Calculated properties

| compound | system | theory | remark | overall reaction energy, normalised to the number of atoms removed [eV] |
|---|---|---|---|---|
| fluorinated (0001)-oriented alpha-phase Al2O3, fluorine areal density 15.3×10¹⁴ cm⁻² | reaction Al* + 3 F* + 2 HCl(g) → Al vacancy + AlFCl2(g) + 2 HF(g) at a top Al atom (originally bonded to 3 O and 3 F), 1.37 nm² slab cell | HSE06-D3(BJ)//r2SCAN+rVV10 | r2SCAN+rVV10 missed its lab check on which materials etch | 4.91 |